Computed values

Formula, Symmetry, Theory, Result
orthorhombic Ba2ZnSe3, "Pnma, no. 62", HSE06 hybrid DFT, theoretical direct band gap 2.62 eV
tetragonal Ba3VSe5, "I4/mcm, no. 140", r2SCAN+rVV10, V/N 30.0 A^3/atom